crystal, space group, functional, remark, energy difference ΔE with respect to the P6422 phase [meV atom⁻¹]
orthorhombic Si2 V1, Fddd, HSE, doubtful: it includes the strain energy of another functional's geometry, 27.76